DFT results

According to revTPSS, tetragonal PbHgNa2Li4 [P4/mmm, tetragonal] (remark: doubtful: it includes the strain energy of another functional's geometry) has an energy of mixing from Li2NaPb and Li2NaHg in the Fm-3m structure of -0.215 meV/atom.